{"formula": "Br3 Cl1 V1", "sg": "No. 31", "case": "at 4 GPa", "xc": "HSE06+D3(BJ)", "theoretical E_g [eV]": 1.7}
{"formula": "B3 In2 N5", "sg": "No. 119", "xc": "DFT-PBEsol", "remark": "without LO-TO splitting", "highest Γ-point phonon frequency [1/cm]": 1020}